Calculated properties

- NaBH4 (space group P42/nmc): HSE06 net magnetic moment μ 0.00 μB per atom
- TcP3 (space group Pnma): HSE06 calculated band gap Eg 0.94 eV